Calculated properties

cubic CaF2, ruthenium in an interstitial position (Ru_i) | r²SCAN | nearest-neighbour Ru–Ca distance, charge state -3: 2.32 Å | nearest-neighbour Ru–Ca distance, charge state -4: 2.28 Å